Computed values

compound & symmetry & case & method & remark & substitution energy [eV] \\
\hline
wolframite InNbO$_4$ & - & gallium substituting for niobium, 1-in-4 replacement & MACE-MPA-0+D3(BJ) (machine-learned potential) & - & 6.62 \\
Bi2Te3-type In$_2$Te$_3$ & - & zirconium substituting for indium, 1-in-14 replacement & rVV10 & - & -1.41 \\
HfZr3S7Se & P3m1 & Nb substituting for Zr (site 1 of 3), 1 in 9 & PET-OMat-S+D3(BJ) (machine-learned potential) & - & 2.08 \\
Pd4Ag5Sn3 & P3m1 & Bi substituting for Sn (next to 6 Ag and 6 Sn), 1 in 12 & PET-OMat-S (machine-learned potential) & - & 0.52 \\
CuFeSb & R-3m & Li substituting for Cu (6-fold site), 1 in 8 & SOGGA & doubtful: it includes the strain energy of another functional's geometry & -0.22 \\
CaNb$_2$Ru$_3$ & P4/mmm, #123 & gold substituting for ruthenium (14-fold site), 1-in-12 replacement & HSE & - & 1.61 \\
Sc2Se3 & C2/c & Pb substituting for Sc (site 1 of 2), 1 in 12 & GGA-PBEsol & - & 4.41 \\
CuHgF5 & C2/m & Al substituting for Hg, 1 in 4 & r²SCAN & - & -8.73 \\
ilmenite-type ZnSiO$_3$ & R$\bar{3}$, #148 & germanium substituting for silicon, 1-in-8 replacement & GGA-PBEsol & - & 3.13 \\
Sn$_4$Si$_4$CGe$_7$ & P1, #1 & gallium substituting for silicon (site 4 of 4), 1-in-8 replacement & optB88-vdW & - & -0.15 \\
AgInTe$_2$ & I$\bar{4}$2d, #122 & rhodium substituting for silver, 1-in-10 replacement & r²SCAN & - & 1.27 \\
TaMnGe & P$\bar{6}$2m, #189 & niobium substituting for tantalum, 1-in-9 replacement & GGA-PBEsol & doubtful & -0.75 \\
Mo4As3P & Pm & Si substituting for As (site 1 of 3), 1 in 12 & r²SCAN & - & -0.01 \\
ScZr$_3$Zn$_8$ & P3m1, #156 & tantalum substituting for zirconium (next to 12 Zn and 4 Zr), 1-in-9 replacement & TM & doubtful: it includes the strain energy of another functional's geometry & 0.69 \\
MgVO$_3$ & Cmcm, #63 & tungsten substituting for vanadium, 1-in-8 replacement & AM05 & doubtful: it includes the strain energy of another functional's geometry & 3.18 \\
Ti$_3$Si & Cmcm, #63 & aluminum substituting for silicon, 1-in-8 replacement & r²SCAN & - & 0.81 \\